Simulation summary

orthorhombic Sr2Pd4Al3 (space group Cmce) | r2SCAN meta-GGA | ε2 at 3 eV excluding the intraband (Drude) term 8.5 | ε2 at 5 eV excluding the intraband (Drude) term 5.2